TaNbBi₂ (Imm2, orthorhombic) by DFT-PBEsol => calculated VBM–CBM gap 0.00 eV
VSnTe4 (P2/m), +2.25% shear strain between [100] and [010] by HSEsol => calculated VBM–CBM gap 0.00 eV
Sn₄GeSi₇ (Cm, monoclinic), uniaxial strain ε = +2% along [010] by DFT (r2SCAN) => calculated VBM–CBM gap 0.00 eV
Ti2Se3S, sheet by DFT (r2SCAN) => calculated VBM–CBM gap 0.90 eV
Al4TeSeS2 (P3m1) by hybrid DFT (HSE06) => calculated VBM–CBM gap 1.21 eV
CsCl-type ScRu, +2% equibiaxial strain in (111) by DFT-PBE => calculated VBM–CBM gap 0.00 eV
Ti₃MoSi₃Ge (Pm, monoclinic), -2% equibiaxial strain in (001) by DFT-PBEsol => calculated VBM–CBM gap 0.00 eV
WReO6, sheet, +1% biaxial strain in its plane by DFT-PBEsol => calculated VBM–CBM gap 0.00 eV
SiS2-type BeCl₂ by PBE0@PBE => calculated VBM–CBM gap 8.61 eV
W4S7Se (Pm), +0.5% uniaxial strain along [010] by PBE0@PBE => calculated VBM–CBM gap 1.98 eV
alpha-LiAlO₂ (R3̄m, rhombohedral), -1.5% strain along [0001], no Poisson relaxation by RPBE => calculated VBM–CBM gap 6.03 eV
zinc blende AlP, -1.2% equibiaxial strain in (110) by DFT-PBE => calculated VBM–CBM gap 1.48 eV; vs experiment: unstrained AlP (zincblende, F-43m): band gap 2.45 eV (298 K, indirect)